DFT results

We ran DD-RSH-CAM on Sn on Se's site in zinc-blende ZnSe (F-43m) and found that its nearest-neighbour Sn–Zn distance, charge state 0 is 2.56 Å, its off-center distance of the Sn dopant, charge state 0 is 0.07 Å, its nearest-neighbour Sn–Zn distance, charge state -1 is 2.49 Å, its off-center distance of the Sn dopant, charge state -1 is 0.07 Å, its nearest-neighbour Sn–Zn distance, charge state -2 is 2.46 Å and its off-center distance of the Sn dopant, charge state -2 is 0.06 Å.
We ran PBEsol on interstitial H at the Σ3 (111)[1-10] symmetric tilt grain boundary in bcc Mo (one H atom per 0.17 nm² of boundary, pulled along its normal at 0 K with the lateral lattice held, 30-site bicrystal 4.5 Å across at its narrowest with boundaries 14 Å apart, strain counted from the clean bicrystal's length, tension positive) and found that its normal stress σ at a strain of 0% is -2.8 GPa, its normal stress σ at a strain of 3% is 8.0 GPa, its normal stress σ at a strain of 6% is 16.8 GPa, its normal stress σ at a strain of 9% is 23.5 GPa, its normal stress σ at a strain of 12% is 28.6 GPa and its normal stress σ at a strain of 15% is 32.6 GPa.
When I_Mo defect 4.6 Å beneath the Si-terminated hexagonal MoSi2(10-11) surface is calculated with rev-vdW-DF2 (remark: this method missed its lab check on pure metals; metastable, as a structure with a displaced host atom lies lower), the substitution energy ΔE_sub (I source: HI gas minus 0.5 H2, Mo sink: solid Mo) is 7.06 eV.
We ran r2SCAN with HSE06 band edges on Sr on C's site in 4H-SiC (P63mc) (on the 2a site with 4 Si neighbours at a mean 1.89 Å) (remark: an unsure finite-size correction; the host's gap may be too narrow) and found that its (3+/4+) defect level above the top of the valence band is 0.60 eV and its (3+/4+) defect level below the bottom of the conduction band is 2.54 eV.
When the reaction HfCp(OMe)3 → Hf(C5H5)(OMe)2* + OMe* (HfCp(OMe)3 = (cyclopentadienyl)trimethoxohafnium) on OH-terminated amorphous Ta2O5 (4.7 OH nm⁻²) (cell footprint 1.27 nm²) is calculated with r2SCAN+rVV10 (remark: this method missed its lab check on barriers; crowded by its periodic images; one patch of a glass that a learned potential made; the saddle may be that of another motion; the slab has a lower form), the ETS − E(separated reactants) is -1.65 eV.
We ran rev-vdW-DF2 on O/Ni(111) adlayer system with atomic O (0.85 nm² of surface per periodic cell) and found that its electron work function at a surface coverage of 9.4 nm⁻² is 6.56 eV, its average QTAIM (Bader) charge per adsorbate at 9.4 nm⁻² is -0.78 e, its electron work function at a surface coverage of 10.6 nm⁻² is 6.71 eV, its average QTAIM (Bader) charge per adsorbate at 10.6 nm⁻² is -0.76 e, its electron work function at a surface coverage of 11.8 nm⁻² is 6.83 eV and its average QTAIM (Bader) charge per adsorbate at 11.8 nm⁻² is -0.74 e.
When the gas-phase reaction MoOF4 + SiH3NHSiH3 → Mo(N(SiH3)2)(OH)F4 (second reactant: a molecular model of an imide bridge; surface modeled: silicon nitride) is calculated with transition-state theory with Eckart tunneling on PBE0-D3(BJ)//ωB97X-D3(BJ) (remark: not checked against measurements), the decadic logarithm of the reaction rate constant in cm³ per molecule per second at 100 °C in the high-pressure limit is -35.0, the decadic logarithm of the reaction rate constant in cm³ per molecule per second at 200 °C in the high-pressure limit is -30.9, the decadic logarithm of the reaction rate constant in cm³ per molecule per second at 300 °C in the high-pressure limit is -28.2 and the decadic logarithm of the reaction rate constant in cm³ per molecule per second at 400 °C in the high-pressure limit is -26.2.
When an O atom (bonded to 3 Ga; 1.85 Å from the defect) at an O vacancy (charge +2; the missing O was bonded to 3 Ga; nearest metals Ga at 1.8 Å, Ga at 2.2 Å, Ga at 2.4 Å, Ga at 2.4 Å and Ga at 3.2 Å) in Ga2O3 (amorphous) is calculated with r2SCAN (remark: not checked against measurements; a learned potential made the glass; includes a lasting rearrangement of the glass; without the cell's charged background, about 0.2 eV higher per unit of positive charge; with the core hole its sign may differ), the initial-state O 1s core-level binding energy shift relative to the O average in the defect-free film is 0.25 eV and the initial-state oxygen 1s core-electron binding energy minus that of the same atom without the defect is 0.22 eV.
We ran rev-vdW-DF2 on RuCl2(CO)3* + SiH3* → RuCl(CO)3* + SiH3Cl* on Ru/Si-terminated RuSi(110) (CsCl-type) (remark: this method puts whole depositions too far uphill) and found that its surface reaction energy ΔE, each adsorbate in its own cell is -0.49 eV.
When the reaction HfI4 → HfI3* + I* on clean (100) surface of TiN (at a gas pressure of 10 Pa, in a 1.16 nm² simulation cell) is calculated with transition-state theory on r2SCAN+rVV10 (remark: this method missed its lab check on sticking probabilities), the activation energy for reaction out of the adsorbed state from the Arrhenius equation at 250 °C is 1.03 eV, the log10 A (s⁻¹), reaction from the adsorbed state, 250 °C is 12.8, the log10 of the surface reaction rate constant relative to the adsorbed state, k in s⁻¹, T = 250 °C is 2.9, the log10 of the reverse rate constant in s⁻¹ at 250 °C is 11.8 and the base-10 logarithm of the per-site forward rate in s⁻¹ at 250 °C, assuming no reverse reaction is 2.9.
When a Ga atom (neighbours O at 1.87, 1.89, 1.95 and 1.98 Å; H at 1.93 Å; nearest metal In at 3.03 Å; 1.93 Å from the defect) at an O vacancy holding one H (charge -1; as H on metal; the missing O was bonded to 3 In and 1 Ga; nearest metals In at 1.7 Å, Ga at 2.2 Å, In at 2.2 Å, Ga at 2.5 Å and Ga at 3.5 Å) in amorphous In-Ga oxide (In:Ga = 2:1) is calculated with LAK on r2SCAN geometries (remark: such values missed their lab check; a learned potential made the glass; metals trap two of the electrons, and in HSE06 such forms are almost never as stable as charge +1), the ⁷¹Ga quadrupole coupling constant (C_Q) is 10.5 MHz and the EFG asymmetry parameter η is 0.39.
We ran rev-vdW-DF2 on P in place of one Pt atom in the top plane of the Pt(111) surface (P relaxes off the site) (remark: this method missed its lab check on pure metals) and found that its ΔE_sub (P from PH3(g) − 3/2 H2(g), Pt to Pt(s)) is -1.05 eV and its solute segregation energy (zero at the corresponding site 4.6 Å deep, negative where this site is more stable) is -0.64 eV.
When cleavage of iodine from surface-bound AlF2I, with AlF2 and I both staying adsorbed, on Al3Ti(110) terminated by aluminum is calculated with harmonic transition-state theory on RPBE//rev-vdW-DF2, the lg(k_fwd/s⁻¹) at 200 °C is 10.5, the lg(k_fwd/s⁻¹) at 300 °C is 11.0, the lg(k_fwd/s⁻¹) at 400 °C is 11.2, the log10 of the reverse rate constant in s⁻¹ at 300 °C, per site at unit coverages is 11.4 and the log10 of the reaction probability per gas-surface collision at 300 °C is 0.0.
We ran LC-ωPBE-D3(BJ)/SMD//B3LYP-D4 with no outer waters on the aqueous conversion of [Sr(C2H6O7P2)(H2O)5] (square antiprismatic, singlet, ligand bound by 1 alcohol OH and 2 phosphoryl O, protonated at coordinated alcohol O and phosphoryl O ×2) to [Sr(C2H6O7P2)(H2O)7] (capped square antiprismatic, singlet, ligand bound by 1 alcohol OH and 1 phosphoryl OH, protonated at coordinated alcohol O, coordinated phosphoryl O and phosphoryl O) (balanced by liquid water; ligand, in any protonation state: 1-hydroxyethane-1,1-diphosphonate) (remark: not checked against measurements) and found that its standard Gibbs energy difference (products − reactants) at 25 °C is 25.2 kJ/mol.
We ran r2SCAN+rVV10 on a freestanding (111)-oriented cubic fluorite CeO2 (Fm-3m) film 3 cation layers thick (adsorbate-free) (remark: not checked against measurements) and found that its average bond length d_avg in cation layer 1 from the surface (mean of both sides of the slab) is 2.342 Å and its average bond length d_avg in cation layer 2 from the surface (mean of both sides of the slab) is 2.346 Å.
We ran rev-vdW-DF2 on a single Rh adatom on Si0.5Ge0.5(100)-(2×1), with one H on each dimer atom (including any reaction with the surface) (remark: the same calculation in r2SCAN+rVV10 missed its lab check; an atom lies within the surface; it reacts with the surface, and a lower structure may well be missing) and found that its binding energy relative to the free atom (positive = bound) is 5.09 eV.